Calculated properties

Gd-substituted polar orthorhombic HfO2 with Gd on 6.25% of cation sites and 1.56% of the O sites vacant to compensate it, biaxially strained (-1%) (001) film, single Hf30Gd2O63 SQS, coherent polarization reversal through the tetragonal structure by DFT-LDA (remark: the same calculation in r2SCAN+rVV10 missed its lab check; the tetragonal structure is distorted; real films switch at far lower fields) => intrinsic Ec from the steepest slope of the path (forward) 18.1 MV/cm, theoretical intrinsic coercivity from the steepest slope of the polarization-reversal path, backward 9.6 MV/cm
Si(110)–SiO2 interface, O atom (bonded to 2 Si at 1.62 to 1.64 Å with an angle of 135°; 3.7 Å from the defect's centre; 0.2 Å into the amorphous SiO2 from the interface) at interstitial H (charge +1; 1.7 Å into the Si from the interface) in a stack by r2SCAN ΔSCF on HSE06 geometries (remark: atoms' shifts narrowly missed their lab check; one small model of the interface) => O 1s core-level shift (CLS) referenced to the same atom in the defect-free cell 0.59 eV
amorphous indium gallium oxide with an atomic In:Ga ratio of 1:2, O atom (bonded to 2 In and 1 Ga; 2.78 Å from the defect) at an O vacancy with one H 2.7 Å away (charge -1; as H on metal; the missing O was bonded to 1 In and 2 Ga; the metals nearest to the vacant site are Ga at 0.8 Å, In at 2.3 Å, Ga at 2.8 Å, Ga at 3.2 Å and Ga at 3.5 Å) by r2SCAN meta-GGA (remark: such values missed their lab check; a learned potential made the glass; metals trap two of the electrons, and in HSE06 such forms are almost never as stable as charge +1) => electric quadrupole coupling constant C_Q of the O-17 nucleus 6.00 MHz, ηQ 0.61
OH-terminated monoclinic ZrO2(-111) (4.5 bridging OH nm⁻²), band of the Hf-O stretch of O bonded to Hf and three Zr (mixed with the Zr-O stretch of O bonded to Hf and three Zr; Zr-O stretch of O bonded to Hf and Zr; one mode per cell) at the reacting site before the step O-H* + O-HfCl3* → (O)2HfCl2* + HCl (earlier: HfCl4 binds at O-H and loses Cl as HCl), cell area 1.3 nm² by r2SCAN+rVV10 (remark: less sure, as it couples to atoms that were held) => share of the assigned vibration in the band 41 %
AlN(10-10) with one OH on each surface Al atom and one H on each surface N atom, In atom (in C2H6In; bonded to 2 C, and to 2 O of the surface) of the adsorbed product of the step O-H* + InMe3 → O-InMe2* + CH4, at a coverage of 1.08/nm² by r2SCAN ΔSCF on r2SCAN+rVV10 geometries (remark: its lab check passed, but had no case like this; the surface is metastable, as it has a lower form; its calibration, in a metal, may not carry over; the product may have lower forms) => In 3d5/2 binding energy (referenced to the vacuum level of the adsorbate-free surface, calibrated to one measured line) 449.25 eV
CuAu-I ordered InGaAs2 (space group P-4m2), Si on Ga's site next to a vacancy of In, In and Ga in alternate (001) planes (the real alloy is mostly random), charge 0, C1 symmetry, local vibrational mode: the highest of 3 by RPBE at r2SCAN's lattice => harmonic mode frequency ω (64-site supercell, Brillouin zone sampled at one point) 355 cm^-1
cubic BAs (space group F-43m, cubic), vacancy-H pair (Va(As)–H(i)), charge +1, C3v symmetry, local vibrational mode: the 2nd highest of 3 found about its light atoms, a bend or wag of H across its bond to B, 2-fold degenerate by HSE06 at r2SCAN's lattice => harmonic mode frequency ω (64-site supercell, Brillouin zone sampled at one point) 876 cm^-1
W_Ga near the a-HfO2/a-InGa3Zn2O8 interface, 0.9 Å deep in the a-InGa3Zn2O8 layer measured from interface 2, bonded to 4 O by r2SCAN meta-GGA (remark: one site in one model; one charge is only metastable; the glass itself may hold the carrier; includes a wider rearrangement of the stack) => +2/+1 CTL referenced to the VBM of amorphous InGa3Zn2O8 2.62 eV, +2/0 CTL referenced to the VBM of amorphous InGa3Zn2O8 2.52 eV
Sb solute at the (10-11)[1-210] symmetrical tilt grain boundary in hcp Ru, Γ = 1/0.66 atoms/nm² by r2SCAN meta-GGA (remark: only its sign was checked against measurements) => free-surface minus interface segregation energy per solute atom (Rice-Wang, negative = embrittling), with the most stable site on either fracture surface -3.03 eV, areal change in separation energy caused by the solute, for the most favorable site on either fracture surface -0.74 J/m2
6-atom Co cluster supported on α-cristobalite SiO2(101) with a single-silanol density of 4.9 nm⁻², putative global minimum, unreacted with the surface by DFT (PBEsol) (remark: the same calculation in r2SCAN+rVV10 missed its lab check; may include a change of the surface itself; a much lower form may have been missed; rests on an intact structure that is metastable against reacting with the surface; a cluster reacted with the surface in this method; the flat form may be barely stable, or a saddle; the flat form isn't level) => binding energy per atom relative to isolated adatoms (positive = bound) 2.68 eV, detachment energy of one atom to an isolated adatom 4.40 eV, E_f/atom, referenced to the bulk metal 2.33 eV, Eb = (E_slab + n E_atom − E_cluster/slab)/n 3.49 eV, energy to split into supported clusters of 4 and 2 atoms 4.54 eV, energy to split into supported clusters of 3 and 3 atoms 5.15 eV
BP (F-43m) with Si on 1.56% of the B sites (6.7×10²⁰ cm⁻³), periodic array of neutral dopants, at the undoped r2SCAN lattice, no spin-orbit coupling by TASK on r2SCAN geometries (remark: the same calculation in HSE06 missed its lab check) => computed Δ(EC − EV) on doping for the host-like band edges -0.049 eV
free-standing (101) slab of polar orthorhombic (Pca21) Hf0.5Zr0.5O2 with 8 cation layers, polar axis c, Hf and Zr in alternate planes, with 1 × (O replaced by N on the positive face and H⁺ added on the negative face) per 37 Å² cell by LDA on r2SCAN+rVV10 geometries (remark: not checked against measurements; sensitive to the arrangement of H) => vacuum level step across the film (positive-polarization side minus negative-polarization side) 0.69 eV
a single Co adatom on two layers of pseudomorphic Pd on Mo(110) by RPBE (remark: not checked against measurements; probably depends on the cell's size; the added element's arrangement is assumed) => minimum activation energy for surface diffusion by hopping 0.613 eV, adatom–surface atom exchange barrier, Eex 0.706 eV
rutile SnO2, Mn on the Sn site (Mn(Sn)), charge +1, spin 2, about C2v symmetry, nucleus: Sn with 6 O at 2.02 to 2.25 Å, 3.94 Å from the atom with the most spin, mean of 2 alike by DD-PBE0 on HSE06 geometries => N↑ − N↓ in the atom's Voronoi cell -0.005 electrons
hydroxylated α-Al2O3(0001), with 15.3 bridging OH per nm², then modified (added HF: 0.7 per nm²), recoil ejection of F from the surface, PKA: F with 2 F–Al bonds to the surface, depth from topmost atom: 3.22 Å, E_PKA = 9.583 eV, direction: outward normal, cell: 1.37 nm², temperature: 0 K, one trajectory by r2SCAN molecular dynamics => kinetic energy of the fluorine atom's motion normal to the surface at 46.32 fs into the trajectory 3.91 eV, kinetic energy of the fluorine atom's motion normal to the surface at 53.54 fs into the trajectory 3.66 eV
rutile TiO2 (space group P42/mnm), Hg on Ti's site, net spin 0 μB at charge 0 and 1 μB at charge -1, in a metastable form at charge -1 by HISS (remark: one charge is never the lowest (negative U); the carrier changes its orbital on the way; depends on the cell's size; from an extrapolated curve; such barriers missed their lab check, and real ones can be far lower) => electron capture barrier Eb (classical, CCD, initial charge state q = 0) 0.03 eV, Marcus-theory energy barrier to electron capture, initial charge 0 0.02 eV